First-principles data

Compound	Space group	Case	Theory	Remark	Result
Mo	Im-3m	substitutional Cu-S pair (both on Mo sites), 108-site supercell	RPBE on rescaled r²SCAN geometries	the same calculation in r2SCAN missed its lab check on indium's pairs in Cu and Ag	maximum binding energy among the configurations examined (attraction positive) 0.235 eV
Cu	Fm-3m	Ag-S pair (Ag on Cu's site and S on Cu's site), 108-site supercell, 2.79 Å apart, on lattice sites 2.53 Å apart, sharing no host neighbours	r²SCAN	this method missed its lab check on indium's pairs in Cu and Ag	pair binding energy (positive when binding is favorable) 0.045 eV
Ru	P63/mmc	Ti-Cl complex (substitutional Ti and off-center substitutional Cl on two Ru sites), 96-site supercell	r²SCAN	this method missed its lab check on indium's pairs in Cu and Ag; may include binding to the vacancy beside Cl	maximum binding energy among the configurations examined (attraction positive) 0.383 eV